First-principles data

[r2SCAN+rVV10//rev-vdW-DF2] splitting of RuO(CH₂CHCHCH₂)* into co-products RuO* and CH₂CHCHCH₂* on the (10-11) face of ruthenium (remark: the same calculation in rev-vdW-DF2 missed its lab check): energy barrier for the surface reaction from the adsorbed initial state = 0.92 eV